- triclinic TaO2(OH) (space group P1): DFT-r2SCAN nearest-neighbour O–H distance 0.98 Å, nearest-neighbour Ta–O distance 1.84 Å
- cubic CuRuO3 (space group Im-3): r2SCAN+U unscreened free-carrier plasma energy ħω_p 2.71 eV, energy of the lowest plasmon mode 1.11 eV, transparency window width above the plasmon energy 0.00 eV, total solar absorptance of an opaque surface 66 %, daylight transmittance of a 10 nm film 54 %, mean ε2 over 800–2500 nm (interband only, no Drude term) 6.7